With LAK on r2SCAN geometries, we obtain for an In atom (bonded to 5 O; 3.01 Å from the defect) at an O vacancy (charge 0; the missing O was bonded to 1 In and 2 Ga; nearest metals Ga at 1.9 Å, In at 2.2 Å, Ga at 3.0 Å, In at 3.0 Å and Zn at 3.5 Å) in non-crystalline InGaZnO4 (remark: such values missed their lab check, which had only other elements; a learned potential made the glass; includes a lasting rearrangement of the glass) a quadrupole coupling C_Q of ¹¹⁵In of -81 MHz.